First-principles data

r2SCAN+U predicts that Rb3MnF7 (space group #127) (remark: the magnetic order is undecided) has a highest magnetic moment on any atom of 2.50 Bohr magnetons, a saturation magnetisation μ_0M_s of 0.19 T and an energy gain of the FM state over the most stable alternative spin configuration of 0.0 meV per magnetic atom.